First-principles data

Within HSE06, Ti4In3 [P6/mmm] (remark: without LO-TO splitting) is found to have a top optical phonon of 277 cm⁻¹.
Within PET-MAD-S 1.6 (machine-learned potential), Zr2N2Te [P6_3/mmc] (-1% equibiaxial strain in (0001)) (remark: without LO-TO splitting) is found to have a top optical phonon of 586 cm⁻¹.
Sr2SeH2 [I4/mmm] was studied in AM05 (remark: without LO-TO splitting), where its top optical phonon equals 915 cm⁻¹.
Within SevenNet-0+D3(BJ) (machine-learned potential), PbBrI [R-3m] (at 2 GPa) (remark: without LO-TO splitting) is found to have a top optical phonon of 131 cm⁻¹.
Within r²SCAN, delafossite YCuO2 [R-3m] (uniaxial [11-20] strain of -2%) (remark: without LO-TO splitting) is found to have a top optical phonon of 682 cm⁻¹.
Rb2NaAgTiSe4 [C222] (at 8 GPa) was studied in PBEsol (remark: without LO-TO splitting), where its top optical phonon equals 373 cm⁻¹.
Within SOGGA11, AgIn2AsS2 [I-4m2] (at 4 GPa) (remark: without LO-TO splitting) is found to have a top optical phonon of 305 cm⁻¹.
TiPH [F-43m] was studied in HSE06 (remark: without LO-TO splitting), where its top optical phonon equals 420 cm⁻¹.